When Sb for Si in plane 3 (site 1, with 4 Si as neighbours) at a contact of amorphous Ti0.50Si0.50 on Si, sample 17 is calculated with r2SCAN (VASP, relaxed, force limit: 0.015, k points: 4, spin orbit: False), the energy of segregation from the bulk is -0.332 eV, the change in electron barrier height (ΔΦ_B,n) is -0.414 eV and the dopant-induced volume change is 9.57 Å3. We ran HSE06 with spin–orbit coupling on S for Ge in the film (site 6, with 3 Ti and 4 Ge as neighbours) at a contact of amorphous Ti0.50(Si,Ge)0.50 on Si0.5Ge0.5, sample 1 and found that its energy of segregation from the bulk is -2.14 eV and its change in electron barrier height (ΔΦ_B,n) is 0.204 eV. We ran PET-MAD (a learned potential, unrelaxed) on In for Si in the film (site 14, with 6 Ti and 2 Si as neighbours) at a contact of amorphous Ti0.33Si0.67 on Si, sample 4 and found that its energy of segregation from the bulk is 0.0684 eV. When C for Si in plane 1 (site 3, with 1 Pt and 3 Si as neighbours) at a contact of amorphous Pt0.50Si0.50 on Si, sample 1 is calculated with r2SCAN (VASP, relaxed), the energy of segregation from the bulk is 0.395 eV, the change in electron barrier height (ΔΦ_B,n) is 0.0518 eV and the dopant-induced volume change is -14.0 Å3. When As replacing Ge in layer 1 at an amorphous Ti0.62(Si,Ge)0.38 contact to Si0.5Ge0.5 (sample 1, site 1, nearest neighbours: 1 Ti, 1 Ge, 3 Si) is calculated with PET-MAD (a learned potential, unrelaxed), the energy of segregation from the bulk is -0.307 eV. When sample 11 of the junction between amorphous Ti0.50Si0.50 and the underlying Si with one As atom in an interstice of the film (site 1, coordination shell of 2 Ti and 4 Si) is calculated with PET-MAD (a learned potential, unrelaxed), the energy of segregation from the bulk is 0.882 eV. When Ga for Ge in plane 2 (site 2, with 1 Ge and 3 Si as neighbours) at a contact of amorphous Ti0.33(Si,Ge)0.67 on Si0.5Ge0.5, sample 4 is calculated with r2SCAN (VASP, relaxed), the energy of segregation from the bulk is -0.573 eV, the change in electron barrier height (ΔΦ_B,n) is 0.280 eV and the dopant-induced volume change is -0.191 Å3. We ran r2SCAN (VASP, relaxed) on C in a void of the film (site 3, with 3 Ti and 3 Si as neighbours) at a contact of amorphous Ti0.50Si0.50 on Si, sample 17 and found that its energy of segregation from the bulk is -0.885 eV, its change in electron barrier height (ΔΦ_B,n) is 0.00783 eV and its dopant-induced volume change is 0.211 Å3.